crystal; space group; system; theory; Voronoi atomic spin population ρ [electrons]
3C-carborundum; F-43m; B_C center, 3C polytype, charge 0, spin 1/2, about C1 symmetry, nucleus: Si with 3 C at 1.89 to 1.90 Å and 1 B at 1.92 Å, 1.92 Å from the atom with the most spin; PBEsol on HSE06 geometries; 0.006